First-principles data

Compound & Space group & Functional & Remark & Result \\
\hline
rhombohedral Mn$_{2}$RhGeO$_{6}$ & R3, no. 146 & r2SCAN+U & - & maximum local magnetic moment 4.01 μ_B; μ$_{0M}$ 0.99 T; spin polarization ratio at the Fermi energy (absolute value) 100 %; ferromagnetic stabilization energy relative to the lowest competing magnetic order 10 meV per magnetic atom \\
Nb2FeC & P63/mmc & r2SCAN meta-GGA & - & maximum local magnetic moment 2.73 μ_B; μ$_{0M}$ 0.44 T; spin polarization ratio at the Fermi energy (absolute value) 10 %; ferromagnetic stabilization energy relative to the lowest competing magnetic order 12 meV per magnetic atom \\
trigonal Eu$_{3}$Be$_{4}$Si$_{2}$As$_{2}$ & P-3m1, no. 164 & r2SCAN+rVV10 & the magnetic order is undecided & maximum local magnetic moment 6.74 μ_B; μ$_{0M}$ 1.18 T; spin polarization ratio at the Fermi energy (absolute value) 95 %; ferromagnetic stabilization energy relative to the lowest competing magnetic order 3 meV per magnetic atom \\
rhombohedral Eu$_{2}$Rh$_{3}$Au & R-3m, no. 166 & r2SCAN meta-GGA & - & maximum local magnetic moment 6.79 μ_B; μ$_{0M}$ 1.33 T; spin polarization ratio at the Fermi energy (absolute value) 75 %; ferromagnetic stabilization energy relative to the lowest competing magnetic order 51 meV per magnetic atom \\
hexagonal Ti$_{3}$Sb & P6$_{3}$/mmc, no. 194 & r2SCAN meta-GGA & - & maximum local magnetic moment 0.40 μ_B; μ$_{0M}$ 0.00 T; spin polarization ratio at the Fermi energy (absolute value) 0.0 %; ferromagnetic stabilization energy relative to the lowest competing magnetic order -1 meV per magnetic atom \\
hexagonal Gd$_{2}$Mn$_{2}$Cl & P6$_{3}$/mmc, no. 194 & r2SCAN+rVV10 & - & maximum local magnetic moment 7.21 μ_B; μ$_{0M}$ 0.00 T; spin polarization ratio at the Fermi energy (absolute value) 0.0 % \\
rhombohedral Ag$_{2}$TcI$_{6}$ & R-3, no. 148 & r2SCAN+rVV10 & - & maximum local magnetic moment 2.24 μ_B; μ$_{0M}$ 0.00 T; ferromagnetic stabilization energy relative to the lowest competing magnetic order -26 meV per magnetic atom \\
rhombohedral MgCrV$_{2}$O$_{6}$ & R3, no. 146 & r2SCAN meta-GGA & the magnetic order is undecided & maximum local magnetic moment 2.35 μ_B; ferromagnetic stabilization energy relative to the lowest competing magnetic order -0.7 meV per magnetic atom \\